Ni<sub>2</sub>PdTi<sub>2</sub> (space group P4/mbm); r2SCAN+rVV10 (remark: doubtful: it includes the strain energy of another functional's geometry); formation energy: -0.51 eV per atom